DFT results

r2SCAN run on monoclinic AlBaGaO4 [C2, #5] finished: formation energy = -2.88 eV/atom
r2SCAN run on SrNiZnGa [R3m] finished: formation energy = -0.35 eV/atom